DFT results

compound; space group; case; functional; remark; calculated band gap [eV]; expt.
B1 vanadium carbide; -; under biaxial strain of +1.6% in the (001) plane; PBEsol; -; 0.00; unstrained VC (NaCl type, Fm-3m): band gap 0 eV (a metal, no gap)
SnSi3O8; C2; -; HSE06; -; 5.41; -
Ga7AlP3As5; No. 8; -; PBE+D3(BJ); -; 0.80; -
InGaAlSb3; No. 156; -; rSCAN; doubtful: so small a gap may close between the k-points; 0.02; -